DFT results

ordered Ba$_{0.25}$Ca$_{0.75}$O (Pm$\bar{3}$m)
functional: rigid-ion Morse (force field)
remark: doubtful: the cell and its end members may not have kept one structure
E$_{mix}$ (ref. BaO and CaO, both Fm$\bar{3}$m): 162.1 meV per atom